LDA on r2SCAN+rVV10 geometries gives Zr impurity replacing Hf at the 180° DW on (010) in the polar o-phase (Pca2_1) of Hf$_{0.5}$Zr$_{0.5}$O$_{2}$ (with the tetragonal pattern reversed and the polar layers in register, which is locally Pbca, cations ordered in planes that alternate along c, at +1% biaxial strain across the polar axis, charge 0, defect at (0, 0, 0) of the non-polar parent's cell, one defect per 53 Å² of wall) (remark: not checked against measurements) a binding energy to the wall (positive if they attract) of 0.001 eV and a size of its energy difference between the two domains of 0.001 eV. r2SCAN on r2SCAN+rVV10 geometries gives a vacancy of O at the 180° domain wall on (100) in polar orthorhombic (Pca21) ZrO2 (with the tetragonal pattern reversed and the polar layers in register, charge +2, defect at (0.25, 0.75, 0.25) of the non-polar parent's cell, 3-fold O site, one defect per 51 Å² of wall) (remark: not checked against measurements; the wall slides freely from some places; the wall is held partway through a step, so it depends on the defects' spacing; uncorrected for its images' field, which can attract the wall) a binding energy to the wall (positive if they attract) of 1.110 eV. r2SCAN on r2SCAN+rVV10 geometries predicts that N impurity replacing O at the 180° DW on (010) in the polar o-phase (Pca2_1) of HfO$_{2}$ (with the tetragonal pattern reversed and the polar layers in register, which is locally Pbca, charge -1, defect at (0.25, 0.25, 0.25) of the non-polar parent's cell, 4-fold O site, one defect per 53 Å² of wall) (remark: not checked against measurements; uncorrected for its images' field, which can attract the wall) has a binding energy to the wall (positive if they attract) of 0.009 eV and a size of its energy difference between the two domains of 0.000 eV. PBEsol on r2SCAN+rVV10 geometries gives Y impurity replacing Hf at the 180° DW on (010) in the polar o-phase (Pca2_1) of HfO$_{2}$ (with the tetragonal pattern reversed and the polar layers in register, which is locally Pbca, charge -1, defect at (0, 0, 0) of the non-polar parent's cell, one defect per 53 Å² of wall) (remark: not checked against measurements; uncorrected for its images' field, which can attract the wall) a binding energy to the wall (positive if they attract) of 0.039 eV and a size of its energy difference between the two domains of 0.001 eV. PBEsol on r2SCAN+rVV10 geometries gives Al in place of Hf at the 180° domain wall on (100) in polar orthorhombic (Pca21) Hf0.5Zr0.5O2 (with the tetragonal pattern reversed and the polar layers in register, cations ordered in planes that alternate along c, charge -1, defect at (0, 0, 0) of the non-polar parent's cell, one defect per 51 Å² of wall) (remark: not checked against measurements; the wall slides freely from some places; the wall is held partway through a step, so it depends on the defects' spacing; uncorrected for its images' field, which can attract the wall) a binding energy to the wall (positive if they attract) of 0.256 eV. PBEsol on r2SCAN+rVV10 geometries gives Mg_Zn at the 180° (11-20) domain wall in wurtzite ZnO (the armchair inversion boundary, charge 0, one defect per 116 Å² of wall) (remark: not checked against measurements) a binding energy to the wall (positive if they attract) of 0.009 eV and a size of its energy difference between the two domains of 0.000 eV. r2SCAN on r2SCAN+rVV10 geometries predicts that a vacancy of O at the 180° domain wall on (100) in polar orthorhombic (Pca21) HfO2 (with the tetragonal pattern reversed and the polar layers in register, charge +2, defect at (0.25, 0.75, 0.25) of the non-polar parent's cell, 3-fold O site, one defect per 51 Å² of wall) (remark: not checked against measurements; the wall slides freely from some places; the wall is held partway through a step, so it depends on the defects' spacing; uncorrected for its images' field, which can attract the wall) has a binding energy to the wall (positive if they attract) of 1.209 eV. r2SCAN+rVV10 predicts that Al in place of Zr at the 180° domain wall on (100) in polar orthorhombic (Pca21) ZrO2 (with the tetragonal pattern reversed and the polar layers in register, charge -1, defect at (0, 0, 0) of the non-polar parent's cell, one defect per 51 Å² of wall) (remark: not checked against measurements; the wall slides freely from some places; the wall is held partway through a step, so it depends on the defects' spacing; uncorrected for its images' field, which can attract the wall) has a binding energy to the wall (positive if they attract) of 0.249 eV. LDA on r2SCAN+rVV10 geometries gives La substituting for Hf at a (011)-oriented head-to-tail 90° domain wall in ferroelectric orthorhombic HfO$_{2}$ (Pca21) (a twin that exchanges b and c, by the operation (a,c,b), charge -1, defect at (0.5, 0.5, 0) of the non-polar parent's cell, one defect per 74 Å² of wall) (remark: not checked against measurements; the two domains differ here, though by symmetry they shouldn't; the periodic cell distorts the wall's potential step; the wall slides freely from some places; uncorrected for its images' field, which can attract the wall) a binding energy to the wall (positive if they attract) of 0.420 eV. r2SCAN on r2SCAN+rVV10 geometries gives Si substituting for Hf at a (011)-oriented head-to-tail 90° domain wall in ferroelectric orthorhombic Hf$_{0.5}$Zr$_{0.5}$O$_{2}$ (Pca21) (a twin that exchanges b and c, by the operation (a,c,b), cations ordered in planes that alternate along a, charge 0, defect at (0, 0, 0) of the non-polar parent's cell, one defect per 75 Å² of wall) (remark: not checked against measurements; the wall slides freely from some places; the wall is held partway through a step, so it depends on the defects' spacing) a binding energy to the wall (positive if they attract) of 0.602 eV. r2SCAN+rVV10 predicts that Ca_Al at the 180° (10-10) domain wall in wurtzite AlN (the zigzag inversion boundary IDB*, charge -1, one defect per 93 Å² of wall) (remark: not checked against measurements; uncorrected for its images' field, which can attract the wall) has a binding energy to the wall (positive if they attract) of 0.136 eV and a size of its energy difference between the two domains of 0.000 eV.